r2SCAN run on the coincidence interface of W(110) with N-terminated TiN(111), matched at 14:13 surface cells, rotated by 0.8°, TiN strained by 0.8% and -2.2% (remark: an idealized interface) finished: shortest W-N distance across the interface = 2.06 Å, shortest W-Ti distance across the interface = 2.92 Å